## GaHF4 [No. 74]
r2SCAN+rVV10 results
cell volume per atom: 9 Å^3/atom

## La2PtGe2 [No. 141]
DFT (PBEsol) results
magnetic moment per atom: 0.0 μB/atom

## Fe3Pd [No. 223], double counting: fixed, bands: r2scan, kelvin: 600
r2SCAN+DMFT at 600 K with a fixed double counting, paramagnetic results
DMFT gap in the paramagnetic phase: 0.0 eV
largest screened local moment along one axis from paramagnetic DMFT: 2.26 μ_B
largest instantaneous local magnetic moment along one axis from DMFT: 2.61 μ_B

## HfCrSn2 [No. 51]
DFT (r2SCAN) results
heat of formation: -0.1 eV atom⁻¹

## SrLaCoSbO6 [No. 146]
r2SCAN+U results
highest magnetic moment on any atom: 2.61 μ_B
Js: 0.00 T
E(lowest non-FM order) − E(FM): -8.7 meV per magnetic atom

## V2CuSn [No. 12]
DFT (r2SCAN) results
cell volume per atom: 15 Å^3/atom

## Bi2Sc4Se9 [No. 12]
r2SCAN+rVV10 results
calculated density: 5.48 g/cm3
cohesive energy: 4.51 eV atom⁻¹

## MoAu3P2 [No. 143]
r2SCAN+rVV10 results
calculated density: 12.31 g/cm3
energy relative to competing phases: 65 meV per atom
cohesive energy: 4.31 eV atom⁻¹
density of states at the Fermi energy: 0.22 per eV per atom